| compound | symmetry | method | result |
|---|---|---|---|
| trigonal vanadium difluoride | P312 | r²SCAN+rVV10 | formation energy from the elements -2.97 eV/atom |
| OsSbP | P21/c | DFT (r2SCAN) | ρ_calc 10.53 g cm⁻³; formation energy with respect to competing phases 77 meV/atom; cohesive energy (E_coh) 4.94 eV/atom |
| RbCuF3 | C2/c | DFT (r2SCAN) | volume 16.5 Å3/atom |
| CaAs | P-62m | DFT (PBE) | formation energy from the elements -1.09 eV/atom |